Computed values

clean Ta(110), surface Ta atom (bonded to 10 Ta, and to 2 C and W of the adsorbate; 0.1 Å above the adsorbate-free surface's top heavy atom) beside reacted W(CO)6 (split into C5O5W (on Ta) and CO (on Ta)), 0.81 nm⁻² coverage / r2SCAN+rVV10 (remark: other products may be lower) / shortest Ta–Ta bond length 2.83 angstrom / largest bond length d(Ta–Ta) 3.63 angstrom / min. Ta-C bond length (C in adsorbate) 2.10 angstrom / longest Ta–C bond length to the adsorbate 2.49 angstrom / substrate–adsorbate bond distance d(Ta–W) 2.82 angstrom